Q: What does r2SCAN+rVV10 give for BiSbTe₂S(0001) surface in R3m, No. 160?
A: The E_surf is 0.2 J m⁻².